Calculated properties

## the gas-phase dissociation IF4⁺ → IF3 + F⁺
ωB97M-V//ωB97X-D3(BJ) results
remark: not checked against measurements
energy of dissociation at 0 K: 9.57 eV